Relaxed structures from a DFT study of randomly placed Ta atoms on Al sites in NiAl (Pm-3m); 2.8 per 100 lattice sites, or 6% of the Al sites, begun with parallel moments

They can include metastable forms, forms that only their symmetry keeps from distorting, and reference structures, such as a clean host or a free molecule. Many lattices were held, and may come from another functional. Learned potentials proposed many of the starting structures, and made any amorphous part.

A periodic cell (100 Al, 106 Ni and 6 Ta atoms), relaxed in PBEsol with the lattice free:
212
Lattice="0.0013 -11.5231 5.7429 2.8744 -5.7532 -11.4685 14.3744 2.8772 2.8675" pbc="T T T"
Al 4.295 -7.188 -10.075
Ni 2.842 -8.639 -8.627
Ni 5.736 -8.647 -8.641
Ni 11.535 -5.768 -8.61
Ni 2.871 -5.734 -8.627
Ni 5.74 -5.728 -8.633
Ni 8.628 -5.745 -8.632
Al 4.285 -12.957 -7.18
Al 4.28 -10.123 -7.202
Al 7.193 -10.093 -7.223
Ta 4.304 -7.197 -7.204
Al 7.211 -7.207 -7.205
Al 10.077 -7.224 -7.193
Al 12.948 -7.205 -7.183
Al 4.301 -4.269 -7.171
Al 7.166 -4.303 -7.17
Ta 10.085 -4.3 -7.182
Al 12.976 -4.311 -7.173
Al 15.802 -4.303 -7.173
Ni 5.726 -11.524 -5.752
Ni 8.652 -11.505 -5.757
Ni 2.845 -8.654 -5.761
Ni 5.723 -8.706 -5.776
Ni 11.537 -8.646 -5.752
Ni 2.861 -14.382 -5.728
Ni 5.725 -14.372 -5.731
Ni 2.832 -11.536 -5.741
Ni 11.528 -11.51 -5.748
Ni 8.646 -8.671 -5.743
Ni 14.365 -8.642 -5.75
Ni 8.639 -5.768 -5.743
Ni 11.527 -5.767 -5.75
Ni 14.377 -5.774 -5.744
Ni 2.865 -5.742 -5.732
Ni 5.733 -5.745 -5.741
Ni 2.857 -2.853 -5.713
Ni 8.635 -2.855 -5.731
Ni 11.518 -2.869 -5.719
Ni 14.373 -2.867 -5.741
Ni 5.747 -2.849 -5.724
Al 4.305 -15.808 -4.297
Al 7.194 -15.802 -4.309
Al 7.179 -12.967 -4.302
Al 4.296 -12.94 -4.296
Al 10.078 -12.941 -4.299
Al 12.958 -12.929 -4.3
Al 4.263 -10.09 -4.295
Ta 7.193 -10.129 -4.281
Al 10.114 -10.075 -4.298
Al 12.946 -10.075 -4.301
Al 15.796 -10.081 -4.306
Al 4.266 -7.216 -4.273
Ta 7.159 -7.188 -4.287
Al 10.1 -7.211 -4.304
Al 12.947 -7.213 -4.299
Al 15.796 -7.213 -4.308
Ta 1.419 -4.303 -4.268
Al 4.33 -4.312 -4.279
Al 7.191 -4.291 -4.284
Al 10.071 -4.334 -4.274
Al 12.942 -4.334 -4.304
Al 15.78 -4.314 -4.305
Al 10.086 -1.448 -4.293
Al 12.955 -1.433 -4.289
Al 15.809 -1.426 -4.321
Ni 2.863 -14.367 -2.868
Ni 5.74 -14.366 -2.862
Ni 11.535 -14.367 -2.865
Ni 14.385 -14.377 -2.863
Ni 17.234 -14.365 -2.861
Ni 11.527 -11.51 -2.852
Ni 14.377 -11.504 -2.858
Ni 14.375 -8.648 -2.864
Ni 11.526 -5.776 -2.855
Ni 14.37 -5.781 -2.866
Ni 8.645 -2.884 -2.853
Ni 11.51 -2.889 -2.865
Ni 14.362 -2.882 -2.858
Ni 8.626 -14.369 -2.85
Ni 2.853 -11.529 -2.841
Ni 5.727 -11.523 -2.831
Ni 8.652 -11.509 -2.832
Ni 2.848 -8.668 -2.826
Ni 5.718 -8.662 -2.811
Ni 8.648 -8.639 -2.843
Ni 11.536 -8.644 -2.842
Ni 2.851 -5.757 -2.817
Ni 5.73 -5.773 -2.822
Ni 8.635 -5.788 -2.844
Ni 2.868 -2.864 -2.825
Ni 5.744 -2.876 -2.831
Al 4.296 -12.957 -1.411
Al 7.187 -12.943 -1.412
Al 10.092 -12.93 -1.412
Al 12.952 -12.948 -1.42
Al 15.801 -12.937 -1.425
Al 1.424 -10.089 -1.413
Al 4.291 -10.097 -1.394
Al 7.195 -10.084 -1.375
Al 10.085 -10.083 -1.409
Al 12.945 -10.078 -1.423
Al 15.802 -10.072 -1.423
Al 1.425 -7.212 -1.416
Al 4.292 -7.211 -1.401
Al 7.186 -7.214 -1.382
Al 10.089 -7.199 -1.417
Al 12.955 -7.204 -1.427
Al 15.803 -7.209 -1.42
Al 15.809 -4.354 -1.423
Al 1.419 -4.316 -1.383
Al 4.3 -4.318 -1.408
Al 7.196 -4.328 -1.429
Al 10.081 -4.328 -1.43
Al 12.944 -4.333 -1.431
Al 7.201 -1.47 -1.425
Al 1.421 -1.423 -1.419
Al 4.305 -1.426 -1.413
Al 10.084 -1.45 -1.431
Al 12.908 -1.439 -1.424
Ni 2.858 -11.512 0.026
Ni 5.732 -11.537 0.031
Ni 8.647 -11.529 0.036
Ni 11.526 -11.512 0.026
Ni 14.37 -11.499 0.006
Ni 2.858 -8.652 0.024
Ni 5.726 -8.649 0.033
Ni 8.661 -8.639 0.025
Ni 11.521 -8.639 0.005
Ni 14.368 -8.641 0.011
Ni 2.864 -5.778 0.022
Ni 5.74 -5.756 0.011
Ni 8.642 -5.763 0.01
Ni 11.524 -5.771 0.006
Ni 14.371 -5.779 0.018
Ni 2.872 -2.876 0.007
Ni 5.75 -2.889 0.006
Ni 8.643 -2.902 0.003
Ni 11.508 -2.903 0.006
Ni 14.363 -2.899 0.019
Ni 2.861 0.02 0.006
Ni 5.742 -0.011 -0.004
Ni 8.656 -0.013 -0.008
Ni 11.506 0.004 0.013
Ni 14.346 0.017 0.027
Al 7.192 -10.085 1.419
Al 10.083 -10.079 1.445
Al 12.943 -10.068 1.446
Al 1.415 -7.211 1.437
Al 4.305 -7.202 1.433
Al 7.199 -7.21 1.429
Al 10.086 -7.198 1.432
Al 12.943 -7.204 1.444
Al 1.415 -4.332 1.428
Al 4.308 -4.333 1.424
Al 7.199 -4.331 1.418
Al 10.08 -4.335 1.423
Al 12.935 -4.341 1.444
Al 10.088 -1.459 1.419
Al 12.936 -1.452 1.436
Al 4.299 -1.447 1.431
Al 7.204 -1.44 1.42
Al 10.07 1.45 1.43
Al 12.928 1.457 1.448
Al 4.295 -12.965 1.459
Al 7.187 -12.963 1.465
Al 1.421 -12.923 1.468
Al 1.424 -10.082 1.455
Al 4.299 -10.085 1.459
Al 15.801 -10.074 1.455
Ni 2.863 -5.79 2.835
Ni 5.768 -5.766 2.828
Ni 8.644 -5.758 2.84
Ni 5.772 -2.894 2.82
Ni 8.65 -2.894 2.834
Ni 2.863 -11.506 2.893
Ni 5.738 -11.535 2.883
Ni 8.653 -11.534 2.873
Ni 11.518 -11.514 2.867
Ni 14.369 -11.509 2.884
Ni 2.852 -8.63 2.863
Ni 5.747 -8.635 2.859
Ni 8.652 -8.638 2.865
Ni 11.519 -8.634 2.866
Ni 14.364 -8.629 2.883
Ni 11.504 -5.768 2.861
Ni 14.371 -5.77 2.878
Ni 11.498 -2.895 2.855
Ni 14.355 -2.906 2.878
Ni 11.508 -0.009 2.855
Ni 14.344 -0.001 2.871
Al 1.431 -10.066 4.31
Al 4.283 -10.064 4.312
Ta 7.198 -10.088 4.296
Al 10.105 -10.08 4.308
Al 12.936 -10.071 4.318
Al 4.306 -7.194 4.287
Al 7.211 -7.174 4.278
Al 10.081 -7.199 4.296
Al 12.933 -7.201 4.31
Al 7.212 -4.325 4.273
Al 10.07 -4.333 4.287
Al 12.921 -4.339 4.295
Al 12.922 -1.457 4.286
Ni 5.755 -8.607 5.711
Ni 8.65 -8.615 5.724
Ni 11.503 -5.763 5.736
Ni 14.358 -5.765 5.743
Ni 14.332 -2.91 5.714
Ni 11.511 -8.634 5.757
Ni 14.359 -8.619 5.764
Al 7.201 -10.067 7.164
Al 12.932 -7.187 7.179

A periodic cell (100 Al, 106 Ni and 6 Ta atoms), relaxed in PBEsol with the lattice free:
212
Lattice="-2.8809 5.7393 -11.4836 2.8834 -11.4734 -5.7398 -14.4378 -2.876 0.005" pbc="T T T"
Al -12.961 -7.171 -15.796
Al -10.112 -7.181 -15.789
Al -7.224 -7.179 -15.823
Al -4.324 -7.19 -15.791
Al -7.222 -4.3 -15.79
Al -4.345 -4.291 -15.803
Ta -1.427 -4.292 -15.8
Ni -11.563 -8.622 -14.363
Ni -8.666 -8.616 -14.374
Ni -14.414 -5.714 -14.364
Ni -11.542 -5.727 -14.365
Ni -8.671 -5.748 -14.367
Ni -5.777 -5.738 -14.38
Ni -2.879 -5.736 -14.383
Ni 0.025 -5.745 -14.371
Ni -14.415 -2.857 -14.353
Ni -11.534 -2.867 -14.364
Ni -8.671 -2.854 -14.37
Ni -5.78 -2.841 -14.372
Ni -2.879 -2.84 -14.366
Al -1.442 -7.186 -12.959
Al -4.328 -4.279 -12.953
Al -12.988 -10.057 -12.907
Al -10.114 -10.019 -12.909
Al -12.978 -7.165 -12.934
Al -10.129 -7.181 -12.921
Ta -7.216 -7.184 -12.919
Al -4.305 -7.195 -12.95
Al -12.973 -4.293 -12.926
Al -10.102 -4.309 -12.933
Al -7.225 -4.269 -12.943
Al -1.424 -4.285 -12.916
Al -15.866 -1.449 -12.926
Al -12.981 -1.443 -12.922
Al -10.104 -1.435 -12.93
Al -7.225 -1.43 -12.933
Al -4.336 -1.415 -12.935
Al -1.426 -1.421 -12.938
Al -7.214 1.42 -12.917
Al -4.321 1.426 -12.92
Ni -5.785 -8.663 -11.474
Ni -11.565 -8.592 -11.47
Ni -8.672 -8.616 -11.456
Ni -2.868 -8.647 -11.477
Ni -0.001 -8.625 -11.489
Ni -14.407 -5.722 -11.495
Ni -11.556 -5.736 -11.484
Ni -8.674 -5.729 -11.486
Ni -5.76 -5.69 -11.507
Ni -2.885 -5.71 -11.496
Ni 0.016 -5.721 -11.501
Ni -14.43 -2.882 -11.501
Ni -11.538 -2.884 -11.502
Ni -8.681 -2.871 -11.505
Ni -5.768 -2.849 -11.519
Ni -2.875 -2.83 -11.515
Ni -14.435 -0.019 -11.497
Ni -11.546 -0.01 -11.501
Ni -8.673 -0.006 -11.506
Ni -5.765 -0.009 -11.509
Ni -2.871 -0.008 -11.503
Ni -8.657 2.848 -11.488
Ni -5.768 2.84 -11.49
Ni -2.867 2.831 -11.494
Ni -14.429 2.852 -11.49
Ni -11.565 2.857 -11.496
Al -12.991 -4.307 -10.053
Al -10.112 -4.314 -10.061
Al -7.217 -4.292 -10.059
Al -4.314 -4.256 -10.061
Al -1.438 -4.257 -10.058
Al -15.866 -1.46 -10.057
Al -12.994 -1.449 -10.083
Al -10.11 -1.444 -10.06
Al -7.219 -1.441 -10.091
Al -4.321 -1.433 -10.065
Al -1.435 -1.443 -10.065
Al -15.881 1.416 -10.062
Al -13.003 1.419 -10.062
Al -10.114 1.427 -10.077
Al -7.208 1.407 -10.074
Al -4.309 1.417 -10.068
Al -4.313 4.257 -10.055
Al -4.325 -10.089 -10.013
Al -12.974 -10.034 -10.024
Al -10.126 -10.036 -10.017
Al -7.233 -10.037 -10.006
Al -12.996 -7.165 -10.042
Al -10.105 -7.168 -10.043
Al -7.248 -7.161 -10.012
Ta -4.378 -7.176 -10.041
Ta -1.411 -7.163 -10.047
Ni -8.669 2.838 -8.65
Ni -11.552 -11.466 -8.582
Ni -8.672 -11.473 -8.575
Ni -5.805 -11.482 -8.571
Ni -11.548 -8.58 -8.596
Ni -8.676 -8.599 -8.581
Ni -5.786 -8.623 -8.57
Ni -2.894 -8.617 -8.579
Ni -0.005 -8.603 -8.58
Ni -14.428 -5.737 -8.606
Ni -11.548 -5.739 -8.612
Ni -8.68 -5.718 -8.602
Ni -5.769 -5.707 -8.589
Ni -2.901 -5.703 -8.596
Ni 0.007 -5.701 -8.594
Ni -14.433 -2.892 -8.621
Ni -11.554 -2.89 -8.629
Ni -8.67 -2.879 -8.628
Ni -5.768 -2.852 -8.62
Ni -2.877 -2.842 -8.608
Ni -14.445 -0.008 -8.619
Ni -11.565 -0.007 -8.642
Ni -8.659 -0.012 -8.644
Ni -5.761 -0.013 -8.633
Ni -2.869 -0.017 -8.63
Ni -5.757 2.824 -8.646
Ni -2.863 2.832 -8.627
Al -10.111 -12.916 -7.164
Al -12.994 -10.019 -7.165
Al -10.104 -10.022 -7.171
Al -7.234 -10.035 -7.151
Al 1.452 -10.046 -7.188
Al -12.984 -7.153 -7.155
Al -10.102 -7.157 -7.168
Al -7.222 -7.152 -7.166
Al -12.994 -4.336 -7.161
Al -10.111 -4.298 -7.165
Al -7.23 -4.313 -7.159
Al -4.338 -4.273 -7.157
Al -1.438 -4.276 -7.166
Ta -12.994 -1.444 -7.169
Al -10.115 -1.441 -7.168
Ta -7.221 -1.438 -7.167
Al -4.3 -1.434 -7.169
Al -1.434 -1.436 -7.17
Al -10.121 1.382 -7.182
Al -7.219 1.431 -7.189
Al -4.31 1.406 -7.189
Al -1.45 1.41 -7.175
Al -4.341 -10.056 -7.146
Al -1.44 -10.047 -7.148
Al -4.341 -7.157 -7.133
Al -1.463 -7.143 -7.145
Ni -11.536 -11.452 -5.749
Ni -8.659 -11.471 -5.743
Ni -5.794 -11.477 -5.741
Ni -2.894 -11.49 -5.742
Ni 0 -11.503 -5.742
Ni -11.536 -8.585 -5.739
Ni -8.658 -8.593 -5.734
Ni -5.787 -8.603 -5.724
Ni -2.904 -8.599 -5.72
Ni -0.001 -8.578 -5.738
Ni -11.542 -5.741 -5.717
Ni -8.674 -5.733 -5.723
Ni -5.78 -5.714 -5.714
Ni -2.894 -5.7 -5.715
Ni -0.003 -5.705 -5.737
Ni -14.442 -2.893 -5.708
Ni -11.558 -2.894 -5.71
Ni -8.669 -2.876 -5.698
Ni -5.774 -2.867 -5.706
Ni -2.879 -2.868 -5.721
Ni -0.007 -2.87 -5.721
Ni -14.438 -0.007 -5.716
Ni -11.574 0 -5.695
Ni -8.674 -0.015 -5.701
Ni -5.754 -0.023 -5.724
Ni -2.869 -0.022 -5.718
Al -10.099 -10.029 -4.311
Al -7.226 -10.038 -4.311
Al -12.989 -7.171 -4.298
Al -10.102 -7.17 -4.297
Al -7.221 -7.16 -4.307
Al -4.34 -7.158 -4.302
Al -1.45 -7.152 -4.311
Al 1.45 -7.122 -4.313
Al -12.994 -4.318 -4.283
Al -10.11 -4.319 -4.273
Al -7.228 -4.299 -4.283
Al -4.329 -4.298 -4.283
Al -1.44 -4.296 -4.292
Al -13.004 -1.446 -4.253
Al -10.121 -1.443 -4.279
Al -4.325 -1.445 -4.282
Al -1.447 -1.446 -4.281
Al -4.312 1.397 -4.277
Al -1.443 1.43 -4.281
Al -7.219 -1.438 -4.249
Ni -11.548 -5.751 -2.863
Ni -8.664 -5.745 -2.864
Ni -5.786 -5.725 -2.87
Ni -2.893 -5.724 -2.876
Ni -0.004 -5.722 -2.875
Ni 0.003 -2.876 -2.861
Ni -14.437 -2.901 -2.843
Ni -11.55 -2.886 -2.841
Ni -8.676 -2.874 -2.841
Ni -5.769 -2.881 -2.842
Ni -2.881 -2.879 -2.85
Ni -5.758 -0.025 -2.822
Ni -2.883 -0.03 -2.838
Al -12.987 -4.33 -1.433
Al -10.111 -4.324 -1.431
Al -7.229 -4.305 -1.435
Al -4.336 -1.463 -1.422
Al -1.435 -1.459 -1.42
Al -10.115 -1.444 -1.419
Al -7.227 -1.447 -1.422
Ni -14.424 -2.895 -0.005

A periodic cell (100 Al, 106 Ni and 6 Ta atoms), relaxed in PBEsol with the lattice free:
212
Lattice="0.0002 -5.7424 11.5173 -8.6133 8.6169 5.76 -11.4814 -8.6141 -2.8798" pbc="T T T"
Al -12.928 -7.176 -1.422
Al -10.066 -7.182 -1.422
Ni -11.485 -8.611 0.009
Ni -14.369 -5.735 0.009
Ni -11.511 -5.748 0.028
Ni -8.617 -5.74 0.017
Ni -8.614 -2.873 0.02
Ni -5.711 -2.868 0.02
Ni -0.023 -0.009 0.023
Al -12.939 -7.175 1.445
Al -10.048 -7.177 1.433
Al -15.814 -4.292 1.439
Al -12.942 -4.303 1.443
Al -10.049 -4.3 1.437
Al -4.28 -4.312 1.436
Al -12.926 -1.432 1.445
Al -10.046 -1.43 1.45
Al -7.166 -1.435 1.439
Al -7.158 -4.31 1.461
Al -4.291 -1.427 1.454
Al -1.435 -1.436 1.46
Al -4.313 1.445 1.458
Ni -8.605 -8.621 2.846
Ni -11.475 -5.726 2.848
Ni -11.479 -8.608 2.854
Ni -5.718 -5.757 2.862
Ni -14.393 -5.72 2.859
Ni -8.608 -5.743 2.857
Ni -17.252 -2.871 2.892
Ni -14.365 -2.871 2.887
Ni -11.492 -2.878 2.861
Ni -8.597 -2.873 2.863
Ni -5.721 -2.868 2.874
Ni -2.873 -2.884 2.87
Ni -17.249 -0.002 2.898
Ni -14.34 -0.017 2.895
Ni -11.468 -0.011 2.877
Ni -8.598 0 2.871
Ni -5.745 0.004 2.877
Ni -2.883 0.01 2.877
Ni -8.611 2.881 2.877
Ni -5.756 2.887 2.879
Al -10.031 -10.056 4.29
Ta -12.941 -10.048 4.301
Al -10.042 -7.169 4.296
Al -7.166 -7.187 4.273
Al -12.941 -7.141 4.274
Al -15.814 -4.294 4.301
Al -12.933 -4.312 4.298
Al -10.037 -4.3 4.289
Al -7.158 -4.317 4.287
Al -4.299 -4.319 4.294
Al -18.678 -1.439 4.334
Al -15.804 -1.433 4.32
Al -12.909 -1.449 4.322
Al -10.032 -1.441 4.283
Al -7.169 -1.444 4.308
Al -4.309 -1.438 4.311
Al -1.449 -1.436 4.286
Al -12.897 1.439 4.317
Al -10.031 1.433 4.314
Al -7.175 1.452 4.303
Al -4.327 1.455 4.304
Al -12.854 4.314 4.339
Al -10.035 4.313 4.33
Al -7.187 4.321 4.318
Al -15.787 1.412 4.352
Ni -11.501 -11.494 5.743
Ni -11.481 -8.6 5.723
Ni -8.612 -8.606 5.725
Ni -14.386 -5.713 5.747
Ni -11.493 -5.729 5.721
Ni -8.58 -5.74 5.722
Ni -5.734 -5.745 5.734
Ni -14.375 -2.874 5.736
Ni -11.469 -2.877 5.726
Ni -8.597 -2.886 5.733
Ni -5.735 -2.894 5.724
Ni -2.882 -2.888 5.741
Ni -11.474 -0.006 5.745
Ni -8.588 -0.001 5.741
Ni -5.749 0.016 5.721
Ni -2.906 0.012 5.734
Ni -14.398 -8.611 5.754
Ni -17.233 -2.873 5.766
Ni -17.241 -0.016 5.775
Ni -14.347 -0.016 5.757
Ni -14.324 2.866 5.776
Ni -11.453 2.862 5.769
Ni -8.602 2.879 5.752
Ni -5.765 2.884 5.755
Ni -11.452 5.762 5.777
Ni -8.615 5.756 5.762
Al -12.932 -10.072 7.226
Al -10.069 -10.044 7.196
Al -15.832 -7.167 7.207
Ta -12.933 -7.164 7.189
Al -10.047 -7.161 7.195
Ta -7.163 -7.177 7.197
Al -4.261 -7.169 7.188
Al -15.797 -4.302 7.198
Al -12.921 -4.274 7.186
Al -10.04 -4.343 7.193
Al -7.163 -4.285 7.201
Al -4.301 -4.314 7.191
Al -1.444 -4.342 7.194
Al -18.668 -1.442 7.194
Al -15.781 -1.439 7.19
Al -12.932 -1.449 7.188
Ta -10.033 -1.445 7.195
Al -7.136 -1.448 7.191
Al -4.356 -1.445 7.187
Al -15.779 1.429 7.186
Al -12.899 1.419 7.197
Al -7.174 1.434 7.195
Al -4.332 1.441 7.188
Al -10.026 1.455 7.196
Al -10.034 4.309 7.2
Al -7.189 4.313 7.197
Ni -5.687 -8.61 8.649
Ni -17.245 -5.734 8.64
Ni -14.366 -5.73 8.635
Ni -5.714 -5.731 8.649
Ni -17.224 -2.872 8.616
Ni -14.358 -2.863 8.639
Ni -2.887 -2.887 8.643
Ni -14.346 -0.005 8.623
Ni -11.472 0.007 8.637
Ni -8.588 0 8.642
Ni -11.471 2.868 8.635
Ni -8.599 2.877 8.641
Ni -5.757 2.891 8.63
Ni -8.61 5.738 8.64
Ni -11.505 -11.493 8.666
Ni -8.658 -11.488 8.662
Ni -14.372 -8.613 8.655
Ni -11.505 -8.603 8.663
Ni -8.64 -8.612 8.67
Ni -11.502 -5.733 8.665
Ni -8.595 -5.734 8.668
Ni -2.866 -5.742 8.661
Ni -11.477 -2.882 8.654
Ni -8.6 -2.882 8.656
Ni -5.729 -2.888 8.669
Ni -5.753 0.003 8.65
Al -10.095 -10.053 10.111
Ta -7.161 -10.052 10.091
Al -12.931 -10.045 10.094
Al -15.801 -7.17 10.086
Al -12.927 -7.179 10.111
Al -10.054 -7.17 10.098
Al -7.16 -7.152 10.116
Al -4.287 -7.173 10.097
Al -18.671 -4.307 10.074
Al -15.802 -4.296 10.063
Al -12.924 -4.311 10.092
Al -10.037 -4.299 10.101
Al -7.16 -4.315 10.105
Al -4.299 -4.308 10.111
Al -1.442 -4.305 10.091
Al -15.791 -1.436 10.068
Al -12.896 -1.434 10.058
Al -10.029 -1.434 10.105
Al -7.172 -1.437 10.085
Al -4.318 -1.437 10.092
Al -12.91 1.438 10.071
Al -10.03 1.433 10.073
Al -7.168 1.441 10.084
Al -10.045 4.306 10.068
Al -7.179 4.304 10.074
Ni -14.368 -8.614 11.528
Ni -17.24 -5.741 11.521
Ni -14.361 -5.739 11.531
Ni -11.469 -5.739 11.532
Ni -8.611 -5.729 11.546
Ni -2.865 -5.74 11.543
Ni -17.24 -2.879 11.508
Ni -14.333 -2.867 11.509
Ni -11.469 -2.867 11.517
Ni -8.597 -2.87 11.535
Ni -5.745 -2.866 11.538
Ni -14.331 0.001 11.488
Ni -11.463 0.007 11.508
Ni -8.601 0.007 11.53
Ni -5.756 -0.005 11.54
Ni -11.468 2.868 11.488
Ni -8.61 2.865 11.508
Ni -8.621 5.739 11.505
Ni -11.5 -8.606 11.552
Ni -5.721 -5.729 11.553
Ni -2.887 -2.88 11.551
Al -15.79 -1.43 12.938
Al -15.804 -7.201 12.968
Al -18.705 -4.313 12.967
Ta -15.79 -4.306 12.973
Al -12.878 -4.308 12.961
Al -10.04 -4.302 12.964
Al -7.173 -4.302 12.967
Al -12.885 -1.425 12.954
Al -10.036 -1.426 12.956
Al -7.186 -1.429 12.968
Al -4.318 -1.434 12.976
Al -10.048 1.442 12.953
Al -7.192 1.442 12.959
Ni -14.295 -2.867 14.406
Ni -11.441 -2.861 14.397
Ni -11.45 0.015 14.404
Ni -8.617 0.013 14.403
Ni -5.761 0.006 14.39
Ni -8.629 2.863 14.4
Al -10.045 1.447 15.846
Al -7.188 1.442 15.843
